crystal & symmetry & method & remark & largest local moment [μ_B] & μ$_{0M}$ [T] & magnitude of the spin polarisation of the Fermi-level density of states [%] & energy change from FM to the most stable non-FM ordering [meV per magnetic atom] \\
\hline
tetragonal titanium(III) oxyfluoride & P4/mmm, No. 123 & r2SCAN+rVV10 & the magnetic order is undecided & 0.22 & 0.00 & 0.0 & -2.5 \\